| Formula | Symmetry | Case | Method | Remark | E$_f$ [eV per atom] | measured |
|---|---|---|---|---|---|---|
| Al$_2$B$_2$N$_3$Sb | P3m1, no. 156 | - | PET-OMAD-S (machine-learned potential) | doubtful: it includes the strain energy of another functional's geometry | -0.57 | - |
| Zn3CdTe4 | P63mc | - | MACE-MPA-0 (machine-learned potential) | - | -0.49 | - |
| low quartz (silicon dioxide) | - | - | PBE | doubtful: it includes the strain energy of another functional's geometry | -2.76 | formation enthalpy = -3.1461 eV/atom (low-quartz, 298 K) |
| NiFe | Pmm2, no. 25 | - | PBEsol | - | -0.01 | - |
| V$_2$SbAsS$_6$ | Cm, no. 8 | - | WC | doubtful: it includes the strain energy of another functional's geometry | -0.57 | - |
| SbFeNi2O6 | R3 | - | WC | doubtful: it includes the strain energy of another functional's geometry | -1.11 | - |
| ordered Hf$_{0.5}$Zr$_{0.5}$O$_2$ | R$\bar{3}$m, no. 166 | - | PBEsol | - | -3.51 | - |
| ordered Hf$_{0.5}$Zr$_{0.5}$N | Pmmn, no. 59 | - | PBE | - | -1.72 | - |
| Ge$_4$WSnO$_8$ | P2/m, no. 10 | - | PBE | doubtful: it includes the strain energy of another functional's geometry | -1.29 | - |
| Al$_2$GaP$_2$As | P3m1, no. 156 | - | PBE+D3(BJ) | doubtful: it includes the strain energy of another functional's geometry | -0.47 | - |
| ScInAlN$_3$ | P3m1, no. 156 | P3m1 order with 25% unlike pairs | r2SCAN | - | -1.07 | - |
| Ga2PN | P-4m2 | - | MACE-MPA-0 (machine-learned potential) | - | -0.23 | - |
| In$_5$C$_3$N | P6$_3$mc, no. 186 | - | PBE | doubtful: it includes the strain energy of another functional's geometry | 0.84 | - |
| GaTaCGe | P3m1 | - | PBEsol | doubtful | 0.55 | - |
| AlInZr$_2$N$_4$ | Cmmm, no. 65 | - | PBEsol | - | -1.05 | - |
| ZrGeO$_4$ (zirconium germanate) | Pmma, no. 51 | - | TPSS | doubtful: it includes the strain energy of another functional's geometry | -2.49 | - |
| Al2CO | P-6m2 | - | PBE | - | -1.21 | - |
| Mg$_2$CdZnO$_4$ | Cm, no. 8 | - | PBEsol | - | -1.92 | - |
| Cs$_2$ReCl$_6$ (cesium hexachlororhenate) | Fm$\bar{3}$m, no. 225 | - | PET-OMat-S (machine-learned potential) | - | -1.54 | - |
| MgTl$_2$C$_2$ | P$\bar{3}$m1, no. 164 | - | revPBE+D3(BJ) | - | 1.21 | - |
| TiCrCSi | R3m, no. 160 | - | r2SCAN | doubtful: it includes the strain energy of another functional's geometry | -0.33 | - |
| ScIn2Bi2As | P-6m2 | - | MACE-MPA-0 (machine-learned potential) | doubtful: it includes the strain energy of another functional's geometry | -0.14 | - |
| Co$_3$PtSi$_8$ | C2/m, no. 12 | - | PBEsol | - | -0.57 | - |
| AlSb (aluminum antimonide) | Pa$\bar{3}$, no. 205 | - | TPSS | - | -0.03 | AlSb (zincblende, F-43m): formation enthalpy = -50.2 kJ/mol (300 K) |